DFT results

- MgO: GGA-PBEsol electron effective mass m* 0.34 m_0
- 3C-SiC: GGA-PBEsol enthalpy of formation -0.27 eV atom⁻¹ [experiment: formation enthalpy = -65.3 kJ/mol (cubic, beta, 298.15 K)]